Computed values

isolated system of one neutral zinc atom and one neutral bismuth atom, lowest-energy state found, with respect to the isolated atoms by scalar-relativistic LDA (remark: not checked against measurements) -> V(r = 0.35 Å) 8651.7 eV, V(r = 0.4 Å) 5959.7 eV, V(r = 0.45 Å) 4220.8 eV, V(r = 0.5 Å) 3021.6 eV, V(r = 0.6 Å) 1596.2 eV, V(r = 0.7 Å) 903.3 eV
alpha-quartz SiO2, substitutional Se on the O site, overall spin moment 1 μB when the defect charge is +1, 0 μB when it is 0 by HSE -> (+1/0) CTL above the VBM 2.12 eV, (+1/0) CTL below the CBM 5.70 eV
isolated system of one neutral argon atom and one neutral rhenium atom, head-on approach along the lowest potential curve found, at the stated c.m. energy by scalar-relativistic ωB97M-V (remark: not checked against measurements) -> r_min(E = 300 eV) 0.840 Å, r_min(E = 1000 eV) 0.602 Å, r_min(E = 3000 eV) 0.4259 Å
L21 Ni2TiIn, structure optimized with r2SCAN by HSE (remark: the lattice has imaginary phonons at 295 K in one or more functionals) -> average carrier speed at the Fermi level 4.29 ×10⁵ m/s
a-InGaZnO (In:Ga:Zn = 10:1:1), In atom (bonded to 6 O at 2.12 to 2.39 Å), quenched structure 1, no defects by HSE06 on r²SCAN geometries (remark: such values missed their lab check, which had only other elements; a learned potential made the glass) -> ¹¹⁵In C_Q -206 MHz
wurtzite Al0.83Sc0.17N with 16.7% Ga on the cation sublattice, zero pressure, one Al32Sc8Ga8N48 SQS, single-domain state by HSE (remark: not checked against measurements) -> piezoelectric constant e33 1.78 C/m2, piezoelectric constant e31 -0.64 C/m2, piezoelectric constant e15 -0.29 C/m2, e31,f -1.38 C/m2
ThSi2-type YSi2 (space group I4_1/amd), structure optimized with r2SCAN by r²SCAN -> Sharvin conductance per unit area through the (001) plane 0.652 ×10¹⁵ S/m², Sharvin conductance per unit area through the (100) plane 0.543 ×10¹⁵ S/m², Sharvin conductance per unit area through the (110) plane 0.573 ×10¹⁵ S/m², Sharvin conductance per unit area through the (101) plane 0.557 ×10¹⁵ S/m², Sharvin conductance per unit area through the (111) plane 0.580 ×10¹⁵ S/m²
wurtzite BeO (space group P6_3mc), substitutional Cr on the Be site, defect charge -1, spin moment 5 μ_B, concentration 1·10²⁰ cm⁻³, neglecting scattering by free electrons and holes by PBEsol (partly with r²SCAN force constants) + T-matrix and Boltzmann transport (remark: the same calculation in r2SCAN missed its lab check on dopants that give free carriers; the defect's scattering is probably a little low; leaves out scattering by the defect's spin or reorientation) -> avg. phonon-defect scattering rate (ΔIFC only, f = 3 THz) 1.1 ns⁻¹, avg. phonon-defect scattering rate (ΔIFC only, f = 4 THz) 4.2 ns⁻¹, avg. phonon-defect scattering rate (ΔIFC only, f = 6 THz) 97 ns⁻¹, avg. phonon-defect scattering rate (ΔIFC only, f = 8 THz) 150 ns⁻¹, avg. phonon-defect scattering rate (ΔIFC only, f = 12 THz) 130 ns⁻¹, avg. phonon-defect scattering rate (ΔIFC only, f = 16 THz) 140 ns⁻¹
gas-phase reaction Mo2O4Cl4 → 2 MoO2Cl2 by CCSD(T)//PBE0-D3(BJ) (remark: not checked against measurements) -> ΔH_298 of dissociation 27.0 kJ/mol
dissociation of Ru(PF3)4⁺ into Ru(PF3)3⁺ and PF3 in the gas phase by ωB97M-V//ωB97X-D3(BJ) (remark: not checked against measurements) -> dissociation energy (T = 0 K) 1.65 eV
monoclinic HfO2, substitutional In on the Hf site, charge +1, spin 1, about C1 symmetry, nucleus: In with 7 O at 2.08 to 2.50 Å, part of the defect, 2.21 Å from the atom with the most spin by HSE (remark: a lower, rearranged state exists; the sign means little, as η is near 1) -> C_Q(¹¹⁵In) 125 MHz, EFG asymmetry parameter η 0.94
parallel bilayer of MgCl2 on H-MoTe2 sliding from AbA BcA to AbA CaB stacking, registry given bottom first, anions in caps, strained to a shared lattice constant a by rev-vdW-DF2 (remark: not checked against measurements) -> unit-cell parameter 3.558 Å, change in the electrostatic potential step (top vacuum minus bottom vacuum) 0.5 mV, half the magnitude of the change in 2D out-of-plane polarization on switching 0.002 pC/m
bare Ru(0001), reaction SiH2(NEt2)2 → SiH(NEt2)2* + H* (SiH2(NEt2)2 = bis(diethylamino)silane) at a full inhibitor layer of aniline (bound by aniline → C6H6N* + ½ H2; 1.9 per nm²), less one molecule per cell,, 1.57 nm² cell by optB88-vdW//r²SCAN+rVV10 (remark: not checked against measurements) -> E(adsorbed products) − E(separated reactants) -3.41 eV
beta-Si3N4 (space group P63/m), interstitial Fe, net spin 2 μB at charge 0 and 3 μB at charge -1, in a metastable form at charge -1 by HSE -> configuration coordinate displacement ΔQ for the 0/-1 transition 3.60 amu^½ Å, ΔR_max between charge states 0 and -1 0.53 Å
H-terminated Si(001)-(2×1), reaction H* + H* → H2(g) (recombinative desorption) at neighbouring atoms of two dimers in one row (Si-H and Sn-H), cell cross-section 2.36 nm² parallel to the surface by transition-state theory on HSE06-D3(BJ)//r²SCAN+rVV10 with a ωB97M-V cluster correction (remark: r2SCAN+rVV10 missed its lab check on barriers) -> log10 of the rate constant in s⁻¹ at 400 °C -2.0, log10 of the rate constant in s⁻¹ at 600 °C 1.6, log10 of the rate constant in s⁻¹ at 800 °C 3.9, log10 of the rate constant in s⁻¹ at 1000 °C 5.5
surface reaction Si2H6(ads) → 2 SiH3(ads) on Mo(110) with N(CH3)2 preadsorbed at a coverage of 2.7 nm⁻², 1.12 nm² of surface per periodic cell by RPBE//rev-vdW-DF2 (remark: only an estimate, as no saddle converged; a reactant or product has no intact minimum) -> reverse activation barrier from the separately adsorbed products 3.43 eV, apparent activation barrier, referenced to the gas-phase reactant 0.15 eV
amorphous InGaZnO4, O atom (neighbours Zn at 1.90 Å (which has 3 O), Zn at 2.00 Å (4 O), In at 2.17 Å (5 O); 2.03 Å from the defect) at an O vacancy (charge +2; the missing O was bonded to 1 In and 3 Zn; nearest metals Zn at 2.2 Å, In at 2.2 Å, Zn at 2.4 Å, Zn at 2.5 Å and Zn at 3.3 Å) by r²SCAN with half a core hole (remark: such values missed their lab check; a learned potential made the glass) -> O K-edge absorption onset shift relative to the same atom without the defect -0.03 eV, O K-edge XAS centroid shift vs. the same atom in the defect-free structure -0.79 eV
aqueous-phase scission of the silicon–oxygen bond in Si(OH)2F-OSi(OH)3 (a molecular model for SiO2) by the OH⁻ ion, plus 2 explicit H2O, etchant conc. 1 M, proceeding associatively by r²SCAN-D4/SMD//B3LYP-D4 (remark: this method missed its lab check) -> overall free-energy barrier ΔG‡ (25 °C, largest climb from the reactants or any earlier minimum) 37.8 kJ/mol, log10 of the pseudo-first-order Eyring rate constant per bond in s⁻¹ at 25 °C and 1 mol/L etchant 6.2
second intermediate in the aqueous cleavage of the B-O bond of B(OH)2-OB(OH)2 (a cluster model of B2O3) by HF with H3O⁺, 3 further explicit waters, etchant at 1 mol/L, its parts already together, associative path; at this point: adduct by B3LYP-D4/C-PCM -> r(B–O_leaving) 1.556 Å, new B–F bond length 1.423 Å, angle between the newly bound group and the leaving group at the reaction center 105 degrees
HN(CH3)2 adsorbed on Ni(111) by r²SCAN+rVV10//rev-vdW-DF2 (remark: the same calculation in rev-vdW-DF2 missed its lab check on binding energies) -> adsorption free energy in the harmonic approximation at 200 °C and 10 Pa -0.02 eV, adsorption free energy in the harmonic approximation at 300 °C and 10 Pa 0.23 eV, adsorption free energy in the harmonic approximation at 400 °C and 10 Pa 0.49 eV
the reaction CH3C(CH3)OH* → CH3C(CH2)OH* + H* on Rh(111) by RPBE//rev-vdW-DF2 -> reaction barrier measured from the adsorbed reactant 0.64 eV
bare TiN (100) substrate, intact adsorbed SiMe3(OEt), adsorbate coverage of 0.86 per nm² by r²SCAN on r²SCAN+rVV10 geometries -> electron work function (EWF) with adsorbate 2.03 eV
diffusion of the Al interstitial or interstitialcy along the Σ5 (310)[001] symmetric tilt grain boundary in diamond-cubic Si, charge +1 by GGA-PBEsol (remark: not checked against measurements; no finite-size charge correction; not relaxed in its magnetic state) -> activation energy for migration along [1-30] 0.86 eV, migration barrier along the easiest direction, referenced to bulk -0.70 eV
Al-terminated θ-CuAl2(110)/Al2-terminated θ-CuAl2(110) interface with 11.5 × 10¹⁴ N atoms/cm², bottom layer named first, in-plane close-packed directions parallel by GGA-PBEsol (remark: the same calculation in r2SCAN missed its lab check; an idealized interface; the parted faces rebuild) -> smallest work of separation among the possible fracture planes 1.50 J m⁻²
4H-SiC(000-1) with bilayer-height steps and H termination away from the reaction site, reaction SiH3CH3(g) → SiH2CH3* + H* (dissociative adsorption; SiH2CH3 goes to the C atom and H to the Si atom) at an atom of a step's edge and a top atom bonded to it (bare Si and bare C), cell cross-section 2.62 nm² parallel to the surface by RPBE//r²SCAN+rVV10 (remark: r2SCAN+rVV10 missed its lab check on barriers) -> E_a from the adsorbed state 0.18 eV, E_TS − E(separated reactants) 0.38 eV, reverse activation barrier E_a(rev) 2.63 eV, maximum uphill energy along the reaction pathway, from any state to any later one 0.38 eV
surface decomposition of MoO(OH)* to MoO2* + H* on the Si termination of Mo3Si(110) by r²SCAN+rVV10//rev-vdW-DF2 (remark: the same calculation in rev-vdW-DF2 missed its lab check) -> reaction barrier measured from the adsorbed reactant 1.03 eV
sp²-bonded amorphous BN, reaction B-N + H2 → B-H + H-N of one molecule with one B-N bond, one bond selected for low E_TS, r = 1.48 Å, CN(attacked B) = 3 N, CN(leaving N) = 3 B, θ(B–N–B) = 102° and 143° relative to the bond by PBE0-D3(BJ) on r²SCAN+rVV10 geometries (remark: the glass is a bond-switching model) -> calculated E_g (Γ point, unreacted cell without the molecule) 4.21 eV, calculated HOMO–LUMO gap of the reactant-complex cell at Γ 4.21 eV, calculated Γ-point band gap of the product supercell 4.29 eV
gas-phase reaction Si(CH3)3(NHSi(CH3)3) + B(OH)(OSiH3)2 → Si(CH3)3(OB(OSiH3)2) + Si(CH3)3(NH2), second reactant: a molecular model of boron's hydroxyl; surface modeled: silica by PW6B95-D3(BJ)//ωB97X-D3(BJ) (remark: not checked against measurements) -> singlet TS enthalpy relative to isolated reactants (T = 298 K) 70.5 kJ/mol
zinc and vanadium co-doped AlN, rocksalt phase, at 4.17% and 2.08% of the cation sites, respectively, fully relaxed Al45Zn2VN48 supercell, one special quasi-random structure by r²SCAN (remark: the same calculation in r2SCAN+rVV10 missed its lab check) -> relative energy (wurtzite phase = 0) 356.5 meV per formula unit
near-interface V_O for SiO2 on the polar c-plane faces of 4H-SiC, 4.0 Å into a-SiO2 from interface 1, SiO2/4H-SiC(0001) (Si face), 2 Si neighbors by HSE (remark: one site in one model; one charge is only metastable; a nearby site is lower; a lower state of another sort isn't counted; this method missed its lab check; includes rebonding) -> optical transition level for charge +2 → +1 above E_V of 4H-SiC 3.20 eV, energy gained by relaxing the defect in charge state +1 from the geometry of charge state +2 3.40 eV, configuration coordinate displacement ΔQ for the +2/+1 transition 15.5 amu^½ Å
2H-WSe2 (space group P6_3/mmc), substitutional Cl on the Se site, atoms exchanged with reservoirs of the pure elements by rev-vdW-DF2 with HSE06 band edges (remark: not checked against measurements) -> formation energy with the Fermi level at midgap 0.63 eV, thermodynamically stable charge state at E_F = E_VBM + E_g/2 1 e
H3PO4-induced splitting of the Si–N bond in a water-solvated silicon nitride cluster (Si(OH)3-N(SiH3)2), plus 3 explicit H2O, etchant conc. 1 M, proceeding associatively by ωB97M-V/C-PCM//B3LYP-D4 (remark: this method missed its lab check; ωB97M-V's Si-N barriers are far below those from measured etch rates) -> overall free-energy barrier ΔG‡ (25 °C, largest climb from the reactants or any earlier minimum) 70.2 kJ/mol, log10 of the pseudo-first-order Eyring rate constant per bond in s⁻¹ at 25 °C and 1 mol/L etchant 0.5